Simulation summary

We ran GGA-PBEsol on a hexagonal zinc selenide(10-10) slab (film thickness 3.5 Å) and found that its specific surface energy is 0.3 J m-2. Experiment gives ZnSe (F-43m) a surface energy of 0.6 J/m² ((110) face, fracture energy, fracture experiments).
We ran PBE+D3(BJ) on a rock salt calcium oxide(110) slab (film thickness 6.8 Å) and found that its electron affinity is 1.5 eV. When CaO (Fm-3m) is measured, the electron affinity is 1 eV.
We ran GGA-PBEsol on MgGdGa [P-62m] and found that its V/N is 22 Å³ per atom.
When a Bi8PdPt3(0001) slab [R-3] (film thickness 3.9 Å) is calculated with GGA-PBE, the electron work function is 3.9 eV.
We ran r²SCAN on an InN5Sc4(100) slab [C2/m] (film thickness 18.4 Å) and found that its specific surface energy is 3.4 J m-2.
When Br2K2ORb2 [Imm2] is calculated with LAK (remark: doubtful: it includes the strain energy of another functional's geometry), the formation energy per atom is -1.7 eV atom⁻¹.
When TiTaGe2Si2 [C2] is calculated with LDA (remark: doubtful: it includes the strain energy of another functional's geometry), the formation energy per atom is -0.5 eV atom⁻¹.
When C3GeSi6Sn2 [Cm] is calculated with PET-OMat-S (machine-learned potential), the formation energy per atom is 0.4 eV atom⁻¹.
When Hf2TiS6 [C2/m] is calculated with PET-MAD-S 1.6+D3(BJ) (machine-learned potential), the formation energy per atom is -1.8 eV atom⁻¹.
We ran MACE-MPA-0 (machine-learned potential) on the point defect Cl_S (site 3 of 3) in monoclinic gallium(III) sulfide (sublattice concentration 1/18) and found that its substitution energy is -0.7 eV.
We ran PBE+D3(BJ) on AsIn2Sb [P-4m2] and found that its calculated energy of the lowest unoccupied state relative to the highest occupied state is 0.000 eV.
When a (001)-oriented surface of CoB (cobalt monoboride) [Pnma] (film thickness 7.8 Å) is calculated with RPBE, the electron work function is 4.7 eV.
When an AlIn4P5(11-20) slab [R3m] (film thickness 8.2 Å) is calculated with LAK (remark: doubtful: it includes the strain energy of another functional's geometry), the specific surface energy is 0.8 J m-2.
We ran LDA on the point defect P_Si (site 3 of 9) in C2GeSi9 [Pm] (sublattice concentration 1/18) (remark: doubtful: it includes the strain energy of another functional's geometry) and found that its substitution energy is 0.8 eV.
When As5In7P2 [R3m] is calculated with HSE06+D4, the calculated widest gap in the density of states around EF is 0.592 eV and the calculated energy of the lowest unoccupied state relative to the highest occupied state is 0.592 eV.
When Al3Ga4P8Sc [Fmm2] is calculated with GGA-PBEsol, the directionally averaged hole effective mass (harmonic mean) is 0.463 mₑ and the E_mix (ref. GaAlP2 and GaScP2, both P-4m2) is 18.55 meV/atom.